DFT results

Q: What does r2SCAN + SOC give for LaIn3Se6 (P21/m)?
A: The spin-splitting energy ΔE (VB) is 0.00 meV, the valence-band spin-splitting strength αv is 0.00 eV Å, the conduction-band spin splitting Δc is 0.00 meV and the conduction-band spin-splitting constant α is 0.00 eV Å.

Q: What does DFT (r2SCAN) give for cubic CaAg3Li4F12 (Im-3)?
A: The shortest Li–F bond length is 1.97 angstrom, the shortest Ag–F bond length is 2.10 angstrom and the shortest Ca–F bond length is 2.59 angstrom.

Q: What does r2SCAN + SOC give for tetragonal CdPbCs2O4 (I-4)?
A: The spin-splitting energy ΔE (VB) is 0.00 meV and the conduction-band spin splitting Δc is 0.00 meV.

Task: estimate the r2SCAN+U result for monoclinic PuCoPb2O6 (C2/m).
Answer: cobalt site moment 2.55 μB and plutonium site moment 2.09 μB

Q: What does r2SCAN+rVV10 give for tetragonal Bi3InPt4Sr2 (P-4m2)?
A: The imaginary part of the interband dielectric function at 0.5 eV is 58, the imaginary part of the interband dielectric function at 0.75 eV is 35, the imaginary part of the interband dielectric function at 1 eV is 29, the imaginary part of the interband dielectric function at 1.25 eV is 19, the imaginary part of the interband dielectric function at 1.5 eV is 19 and the imaginary part of the interband dielectric function at 2 eV is 15.

Q: What does r2SCAN+rVV10 give for triclinic C24H16HgMn2N4S6Sb2 (P-1)?
A: The max. atomic-sphere spin moment ms is 4.14 μB.

Q: What does DFT (r2SCAN) give for Ca2AgSi (P21/m)?
A: The hyperbolic bandwidth is 0.13 eV and the mean interband ε″ (800–2500 nm) is 17.

Q: What does r2SCAN+U shifted to the HSE06 gap give for BaCrP2O7 (P-1)?
A: The zero-frequency electronic refractive index is 1.67, the electronic contribution to the dielectric constant is 2.77, the n at 589 nm is 1.68, the double refraction at long wavelengths is 0.019, the optical birefringence at 589 nm is 0.020 and the reciprocal dispersive power is 75.

Q: What does r2SCAN+rVV10 give for triclinic C20H34N4O8 (P-1)?
A: The mean C Bader volume is 8.0 Å3, the mean H Bader volume is 4.7 Å3, the mean O Bader volume is 17.6 Å3 and the mean N Bader volume is 14.2 Å3.

Q: What does DFT (r2SCAN) give for monoclinic Cu4Bi5S10 (C2/m)?
A: The bulk modulus K is 50 GPa.

Q: What does DFT (r2SCAN) give for Th2Ni17-type Be17Ti2?
A: The CIE 1976 lightness is 76, the a* value is 4, the b* (CIELAB color) is 2 and the metric chroma C*ab is 4.

Task: estimate the DFT (r2SCAN) result for orthorhombic ZnCu3Sr4 (Pmm2).
Answer: imaginary part of the interband dielectric function at 0.5 eV 57, imaginary part of the interband dielectric function at 0.75 eV 43, imaginary part of the interband dielectric function at 1 eV 29, imaginary part of the interband dielectric function at 1.25 eV 20, imaginary part of the interband dielectric function at 1.5 eV 14 and imaginary part of the interband dielectric function at 2 eV 9.3